Simulation summary

Within r2SCAN meta-GGA, Zr6C2N in P-31m is found to have an absorptive part of the interband relative permittivity at 0.5 eV of 26, an absorptive part of the interband relative permittivity at 0.75 eV of 24, an absorptive part of the interband relative permittivity at 1 eV of 25, an absorptive part of the interband relative permittivity at 1.25 eV of 17, an absorptive part of the interband relative permittivity at 1.5 eV of 15 and an absorptive part of the interband relative permittivity at 2 eV of 13.
Within r2SCAN meta-GGA, Nb4NiBi2 in I4/mcm is found to have an absorptive part of the interband relative permittivity at 0.5 eV of 70, an absorptive part of the interband relative permittivity at 0.75 eV of 41, an absorptive part of the interband relative permittivity at 1 eV of 27, an absorptive part of the interband relative permittivity at 1.25 eV of 28, an absorptive part of the interband relative permittivity at 1.5 eV of 27 and an absorptive part of the interband relative permittivity at 2 eV of 27.
CrFe3 in Immm was studied in r2SCAN meta-GGA, where its absorptive part of the interband relative permittivity at 3 eV equals 26 and its absorptive part of the interband relative permittivity at 5 eV equals 7.2.
Within r2SCAN meta-GGA, Pd9Ca3GeB2 in P-3m1 is found to have an absorptive part of the interband relative permittivity at 0.5 eV of 62, an absorptive part of the interband relative permittivity at 0.75 eV of 37, an absorptive part of the interband relative permittivity at 1 eV of 27, an absorptive part of the interband relative permittivity at 1.25 eV of 23, an absorptive part of the interband relative permittivity at 1.5 eV of 19 and an absorptive part of the interband relative permittivity at 2 eV of 18.
Within r2SCAN meta-GGA, BiSn8Ba3 in P3m1 is found to have an absorptive part of the interband relative permittivity at 0.5 eV of 101, an absorptive part of the interband relative permittivity at 0.75 eV of 61, an absorptive part of the interband relative permittivity at 1 eV of 49, an absorptive part of the interband relative permittivity at 1.25 eV of 42, an absorptive part of the interband relative permittivity at 1.5 eV of 34 and an absorptive part of the interband relative permittivity at 2 eV of 26.
AlMoV6 in Amm2 was studied in r2SCAN meta-GGA, where its absorptive part of the interband relative permittivity at 0.5 eV equals 98, its absorptive part of the interband relative permittivity at 0.75 eV equals 71, its absorptive part of the interband relative permittivity at 1 eV equals 62, its absorptive part of the interband relative permittivity at 1.25 eV equals 48, its absorptive part of the interband relative permittivity at 1.5 eV equals 35 and its absorptive part of the interband relative permittivity at 2 eV equals 25.
Within r2SCAN meta-GGA, In3Au4Ca2 in Cmce is found to have an absorptive part of the interband relative permittivity at 0.5 eV of 120, an absorptive part of the interband relative permittivity at 0.75 eV of 71, an absorptive part of the interband relative permittivity at 1 eV of 52, an absorptive part of the interband relative permittivity at 1.25 eV of 34, an absorptive part of the interband relative permittivity at 1.5 eV of 24 and an absorptive part of the interband relative permittivity at 2 eV of 14.
La2PtAl3 in P63/mmc was studied in r2SCAN meta-GGA, where its absorptive part of the interband relative permittivity at 3 eV equals 13 and its absorptive part of the interband relative permittivity at 5 eV equals 8.3.
Ca2GeN2 in Cmce was studied in r2SCAN meta-GGA, where its absorptive part of the interband relative permittivity at 0.5 eV equals 21, its absorptive part of the interband relative permittivity at 0.75 eV equals 6.8, its absorptive part of the interband relative permittivity at 1 eV equals 2.7, its absorptive part of the interband relative permittivity at 1.25 eV equals 1.0, its absorptive part of the interband relative permittivity at 1.5 eV equals 0.74 and its absorptive part of the interband relative permittivity at 2 eV equals 1.6.
YCo2BP in I4mm was studied in r2SCAN meta-GGA, where its absorptive part of the interband relative permittivity at 0.5 eV equals 28, its absorptive part of the interband relative permittivity at 0.75 eV equals 26, its absorptive part of the interband relative permittivity at 1 eV equals 30, its absorptive part of the interband relative permittivity at 1.25 eV equals 23, its absorptive part of the interband relative permittivity at 1.5 eV equals 18 and its absorptive part of the interband relative permittivity at 2 eV equals 19.
TaNi4B2 in Cmmm was studied in r2SCAN meta-GGA, where its absorptive part of the interband relative permittivity at 0.5 eV equals 104, its absorptive part of the interband relative permittivity at 0.75 eV equals 63, its absorptive part of the interband relative permittivity at 1 eV equals 42, its absorptive part of the interband relative permittivity at 1.25 eV equals 30, its absorptive part of the interband relative permittivity at 1.5 eV equals 25 and its absorptive part of the interband relative permittivity at 2 eV equals 22.
Within r2SCAN meta-GGA, Sc4NiIrCu2 in R-3m is found to have an absorptive part of the interband relative permittivity at 0.5 eV of 97, an absorptive part of the interband relative permittivity at 0.75 eV of 31, an absorptive part of the interband relative permittivity at 1 eV of 12, an absorptive part of the interband relative permittivity at 1.25 eV of 7.3, an absorptive part of the interband relative permittivity at 1.5 eV of 8.9 and an absorptive part of the interband relative permittivity at 2 eV of 10.
ReZnRa2O6 in Fm-3m was studied in r2SCAN meta-GGA, where its absorptive part of the interband relative permittivity at 0.5 eV equals 1.6, its absorptive part of the interband relative permittivity at 0.75 eV equals 0.11, its absorptive part of the interband relative permittivity at 1 eV equals 0.00, its absorptive part of the interband relative permittivity at 1.25 eV equals 0.00, its absorptive part of the interband relative permittivity at 1.5 eV equals 0.00 and its absorptive part of the interband relative permittivity at 2 eV equals 0.00.
Within r2SCAN meta-GGA, RhCoCaB2 in I-4m2 is found to have an absorptive part of the interband relative permittivity at 0.5 eV of 61, an absorptive part of the interband relative permittivity at 0.75 eV of 35, an absorptive part of the interband relative permittivity at 1 eV of 28, an absorptive part of the interband relative permittivity at 1.25 eV of 17, an absorptive part of the interband relative permittivity at 1.5 eV of 14 and an absorptive part of the interband relative permittivity at 2 eV of 13.
Within r2SCAN meta-GGA, GaIn3La2 in Fmmm is found to have an absorptive part of the interband relative permittivity at 3 eV of 15 and an absorptive part of the interband relative permittivity at 5 eV of 8.6.
IrRhCrW in Pmmm was studied in r2SCAN meta-GGA, where its absorptive part of the interband relative permittivity at 3 eV equals 27 and its absorptive part of the interband relative permittivity at 5 eV equals 11.
CeS in Fm-3m was studied in r2SCAN meta-GGA, where its absorptive part of the interband relative permittivity at 3 eV equals 1.8 and its absorptive part of the interband relative permittivity at 5 eV equals 4.8.
NbGe2 in Fddd was studied in r2SCAN meta-GGA, where its absorptive part of the interband relative permittivity at 0.5 eV equals 35, its absorptive part of the interband relative permittivity at 0.75 eV equals 18, its absorptive part of the interband relative permittivity at 1 eV equals 21, its absorptive part of the interband relative permittivity at 1.25 eV equals 22, its absorptive part of the interband relative permittivity at 1.5 eV equals 31 and its absorptive part of the interband relative permittivity at 2 eV equals 29.
PtCs4H6 in Im-3m was studied in r2SCAN+rVV10, where its absorptive part of the interband relative permittivity at 3 eV equals 0.82 and its absorptive part of the interband relative permittivity at 5 eV equals 0.86.
Within r2SCAN meta-GGA, Hf2As2TeS in Imm2 is found to have an absorptive part of the interband relative permittivity at 0.5 eV of 44, an absorptive part of the interband relative permittivity at 0.75 eV of 24, an absorptive part of the interband relative permittivity at 1 eV of 18, an absorptive part of the interband relative permittivity at 1.25 eV of 16, an absorptive part of the interband relative permittivity at 1.5 eV of 26 and an absorptive part of the interband relative permittivity at 2 eV of 13.
Ga5Pd2La4 in P2/m was studied in r2SCAN meta-GGA, where its absorptive part of the interband relative permittivity at 3 eV equals 10 and its absorptive part of the interband relative permittivity at 5 eV equals 7.5.
Within r2SCAN meta-GGA, Sn3AuBa in I4mm is found to have an absorptive part of the interband relative permittivity at 0.5 eV of 41, an absorptive part of the interband relative permittivity at 0.75 eV of 35, an absorptive part of the interband relative permittivity at 1 eV of 32, an absorptive part of the interband relative permittivity at 1.25 eV of 27, an absorptive part of the interband relative permittivity at 1.5 eV of 28 and an absorptive part of the interband relative permittivity at 2 eV of 23.
Au3Ag2Pt2 in C2/m was studied in r2SCAN meta-GGA, where its absorptive part of the interband relative permittivity at 0.5 eV equals 62, its absorptive part of the interband relative permittivity at 0.75 eV equals 39, its absorptive part of the interband relative permittivity at 1 eV equals 30, its absorptive part of the interband relative permittivity at 1.25 eV equals 23, its absorptive part of the interband relative permittivity at 1.5 eV equals 20 and its absorptive part of the interband relative permittivity at 2 eV equals 16.
Within r2SCAN meta-GGA, Ga3MgSr in Cmcm is found to have an absorptive part of the interband relative permittivity at 3 eV of 16 and an absorptive part of the interband relative permittivity at 5 eV of 5.1.
Sc2NiIn in P4/mmm was studied in r2SCAN meta-GGA, where its absorptive part of the interband relative permittivity at 0.5 eV equals 42, its absorptive part of the interband relative permittivity at 0.75 eV equals 29, its absorptive part of the interband relative permittivity at 1 eV equals 15, its absorptive part of the interband relative permittivity at 1.25 eV equals 12, its absorptive part of the interband relative permittivity at 1.5 eV equals 13 and its absorptive part of the interband relative permittivity at 2 eV equals 13.
MgYLa in Cmcm was studied in r2SCAN meta-GGA, where its absorptive part of the interband relative permittivity at 3 eV equals 8.4 and its absorptive part of the interband relative permittivity at 5 eV equals 3.6.
Within r2SCAN meta-GGA, Ga3Ba2Ge in Fmmm is found to have an absorptive part of the interband relative permittivity at 0.5 eV of 35, an absorptive part of the interband relative permittivity at 0.75 eV of 17, an absorptive part of the interband relative permittivity at 1 eV of 11, an absorptive part of the interband relative permittivity at 1.25 eV of 14, an absorptive part of the interband relative permittivity at 1.5 eV of 19 and an absorptive part of the interband relative permittivity at 2 eV of 16.
Within r2SCAN+rVV10, Tl2RbCs2Br7 in I4/mmm is found to have an absorptive part of the interband relative permittivity at 0.5 eV of 6.8, an absorptive part of the interband relative permittivity at 0.75 eV of 0.86, an absorptive part of the interband relative permittivity at 1 eV of 0.00, an absorptive part of the interband relative permittivity at 1.25 eV of 0.00, an absorptive part of the interband relative permittivity at 1.5 eV of 0.00 and an absorptive part of the interband relative permittivity at 2 eV of 0.70.
Ti2P in Pnma was studied in r2SCAN meta-GGA, where its absorptive part of the interband relative permittivity at 0.5 eV equals 62, its absorptive part of the interband relative permittivity at 0.75 eV equals 39, its absorptive part of the interband relative permittivity at 1 eV equals 31, its absorptive part of the interband relative permittivity at 1.25 eV equals 31, its absorptive part of the interband relative permittivity at 1.5 eV equals 26 and its absorptive part of the interband relative permittivity at 2 eV equals 20.
Within r2SCAN meta-GGA, Pt4Ca2Ge3 in Cmce is found to have an absorptive part of the interband relative permittivity at 0.5 eV of 84, an absorptive part of the interband relative permittivity at 0.75 eV of 52, an absorptive part of the interband relative permittivity at 1 eV of 37, an absorptive part of the interband relative permittivity at 1.25 eV of 27, an absorptive part of the interband relative permittivity at 1.5 eV of 18 and an absorptive part of the interband relative permittivity at 2 eV of 14.
Within r2SCAN meta-GGA, Co2GdB2C in I4/mmm is found to have an absorptive part of the interband relative permittivity at 0.5 eV of 30, an absorptive part of the interband relative permittivity at 0.75 eV of 37, an absorptive part of the interband relative permittivity at 1 eV of 32, an absorptive part of the interband relative permittivity at 1.25 eV of 32, an absorptive part of the interband relative permittivity at 1.5 eV of 29 and an absorptive part of the interband relative permittivity at 2 eV of 25.
In3Ni2La3 in P-62m was studied in r2SCAN meta-GGA, where its absorptive part of the interband relative permittivity at 0.5 eV equals 54, its absorptive part of the interband relative permittivity at 0.75 eV equals 45, its absorptive part of the interband relative permittivity at 1 eV equals 42, its absorptive part of the interband relative permittivity at 1.25 eV equals 36, its absorptive part of the interband relative permittivity at 1.5 eV equals 29 and its absorptive part of the interband relative permittivity at 2 eV equals 17.